Simulation summary

formula & symmetry & system & theory & result \\
\hline
Ag2 Ni1 Sn1 & Pm, No. 6 & +1.2% equibiaxial strain in (001) & DFT (PBE) & longest Sn–X distance (X = first-shell neighbor) 3.266 angstrom; ε$_{zz}$ (z normal to the (001) plane) -1.178 % \\
ordered Sn$_{0.3}$Ge$_{0.3}$Si$_{0.4}$ & Imm2, No. 44 & +2.4% equibiaxial strain in (100) & DFT (PBE) & longest Sn–X distance (X = first-shell neighbor) 2.686 angstrom; ε$_{zz}$ (z normal to the (100) plane) -1.431 % \\